Calculated properties

| crystal | system | theory | KE(defect C)/KE(mode) | E_kin(atom)/E_kin(mode) for one C at 1.45 Å from the defect C | KE(defect P)/KE(mode) | vibration angle of the defect's C atom with respect to the c-axis [degrees] |
|---|---|---|---|---|---|---|
| 4H-SiC | P(Si)-C(i), 4H polytype, charge -1, C1 but nearly Cs symmetry, local vibrational mode: the 2nd highest of 3, shared by the defect's C and P | DFT-r2SCAN | 0.41 | 0.37 | 0.10 | 49 |